DFT results

Formula; Space group; Case; Theory; Remark; Result
Ba₄Ir₂O₉; P3̄m1, trigonal; -; HSE06; -; maximum atom-resolved spin moment 1.174 μB
YSc7; Fm-3m; neutral Y vacancy, 32-atom cell; HSE06; -; density of electronic states g(E) within roughly 0.4 eV on either side of the Fermi level 1.479 states/eV per atom
TiRhCo4; F-43m; neutral Co vacancy, 24-atom cell; r2SCAN; doubtful; "density of electronic states g(E) within roughly 0.4 eV on either side of the Fermi level 0.940 states/eV per atom; spin polarization near the Fermi level -55.78 %; net μ_spin per cell 25 μB; maximum atom-resolved spin moment 1.845 μB"
Ca₃Zn₂Ga; P3̄m1, trigonal; -; PBEsol; -; density of electronic states g(E) within roughly 0.4 eV on either side of the Fermi level 0.568 states/eV per atom
ScTi₂PtN; I4/mcm, tetragonal; neutral Pt monovacancy (V_{Pt}), vs. pure elements, 30 atoms/cell; HSE06; doubtful: it includes the strain energy of another functional's geometry; formation enthalpy 4.76 eV
Cu₉GaAl₂; P4/mmm, tetragonal; Cd substitutional on Al (Cd_{Al}), on 1 of 8 sublattice sites; r2SCAN; -; "lattice parameter along the a axis 3.656 Å; c lattice constant 10.97 Å; ⟨d⟩ from the doped site to its 12 NNs 2.650 Å; volume change per atom 1.044 %"
Rh₃Pt₅; I4/mmm, tetragonal; Ag substitutional on Pt (Ag_{Pt}) (next to 6 Pt and 6 Rh), on 1 of 20 sublattice sites; r2SCAN; -; "lattice parameter along the a axis 5.513 Å; c lattice constant 7.762 Å; ⟨d⟩ from the doped site to its 12 NNs 2.767 Å; volume change per atom 0.298 %"
MoRu; C2, monoclinic; (100) face, 3.5 Å thick film; PBEsol; -; electron work function 4.41 eV
Hf2Zn2Ga; Cmmm; (110) surface, 8.0 Å film; mTASK; -; electron work function 3.29 eV
HgZn₃Te₄; Pm, monoclinic; neutral Zn monovacancy (V_{Zn}) (site 2 of 3), vs. pure elements, 32 atoms/cell; r2SCAN; -; formation enthalpy 2.43 eV
Y₂ScIn₂; P4/mbm, tetragonal; (100) face, 3.9 Å thick film; PBEsol; -; γ_surf 1.41 J m-2
Mg₅Pd; P4/mmm, tetragonal; -; PBEsol; -; cell volume per atom 20.1 Å³ per atom